At the r²SCAN+rVV10//rev-vdW-DF2 level, the reaction Ru(dmbd)(CO)3* → Ru(dmbd)(CO)2* + CO* on Al-terminated RuAl(100) precovered with 14.9 Al per nm² (1.61 nm² cell, dmbd: 2,3-dimethylbutadiene) (remark: the same calculation in rev-vdW-DF2 missed its lab check on clean surfaces' barriers; the saddle has no imaginary mode on a rigid slab; the surface itself rearranges; the layer is metastable; the saddle is mainly another motion than the bond's breaking) shows a transition-state energy relative to the gas-phase reactant of -1.67 eV and a change in transition-state energy from the clean surface, with both energies relative to the gas of -1.18 eV.

At the r²SCAN+rVV10//rev-vdW-DF2 level, the elementary step SiH$_{3}$N(CH$_{3}$)$_{2}$* → N(CH$_{3}$)$_{2}$* + SiH$_{3}$* over the Si termination of CoSi$_{2}$(111) in the presence of preadsorbed cobalt (5.4 atoms/nm²) (slab area 1.12 × 10⁻¹⁴ cm² per cell) (remark: the same calculation in rev-vdW-DF2 missed its lab check on clean surfaces' barriers; may include the slab's own magnetism) shows a transition-state energy relative to the gas-phase reactant of -1.57 eV.

At the rev-vdW-DF2 level, the reaction IrCp(CO)2* → IrCp(CO)* + CO* on Ir(211) precovered with 7.7 O per nm² (slab area 1.82 × 10⁻¹⁴ cm² per cell) (remark: this method missed its lab check on clean surfaces' barriers) shows a transition-state energy relative to the gas-phase reactant of -2.09 eV and a change in transition-state energy from the clean surface, with both energies relative to the gas of 2.73 eV.

At the optB88-vdW//rev-vdW-DF2 level, the reaction Ru(hfac)2(CO)2* → Ru(hfac)2(CO)* + CO* on Ru(0001) precovered with 5.0 O per nm² (1.59 nm² cell, hfac: hexafluoroacetylacetonate) (remark: the same calculation in rev-vdW-DF2 missed its lab check on clean surfaces' barriers; any barrier to entering the layer is left out) shows a transition-state energy relative to the gas-phase reactant of -2.22 eV.